First-principles data

[r2SCAN+SOC] Pt7Cu2 in P-31m: electronic density of states near the Fermi level (within about 0.4 eV) = 0.975 states/eV per atom